Simulation summary

r²SCAN+rVV10 run on H:InP(001)-2×2, reaction InCH3(g) + H* → InH(CH3)* (insertion in a surface bond) at a surface P atom, one H on each dimer, 1.39 nm² cell finished: transition-state interatomic distance of the In–P bond made in the reaction = 3.40 Å, transition-state interatomic distance of the In–H bond made in the reaction = 1.82 Å, R(P-H) in the transition-state geometry, bond broken = 1.96 Å, lower bound on the imaginary frequency of the transition state = 634 cm-1